crystal & symmetry & functional & D(E) averaged from about 0.2 eV below to about 0.2 eV above E_F [states/eV per atom] & mean magnitude of the group velocity on the Fermi surface [10⁵ m/s] \\
\hline
Pd2SnY & No. 225 & optB88-vdW & 0.545 & 5.225 \\